Calculated properties

crystal  symmetry  functional  remark  result
LaMoBO6  P21  HSE  -  computed E_g^dir 5.36 eV
BiScO4  No. 13  r²SCAN  -  computed E_g^dir 1.58 eV
Te5S  No. 5  HSE  -  computed E_g^dir 0.94 eV
Al5Nb3O12  P63/mmc  HSE  -  computed E_g^dir 2.53 eV; computed band gap including spin-orbit coupling 1.96 eV
chalcopyrite GaAlAs2  I-42d  HSE  -  computed E_g^dir 2.08 eV; computed band gap including spin-orbit coupling 1.97 eV; ρ 4.46 g/cm3; E_hull (compound itself excluded from the hull) 4 meV per atom
Be2PtS3  No. 115  HSE  -  computed E_g^dir 2.64 eV; computed band gap including spin-orbit coupling 2.30 eV; ρ 5.43 g/cm3; E_hull (compound itself excluded from the hull) 23 meV per atom
Ca4Tm9H4O8F15  P63mc  HSE  4f levels left out  computed E_g^dir 3.77 eV
Ca6Sn2NCl  No. 225  HSE  -  computed E_g^dir 0.52 eV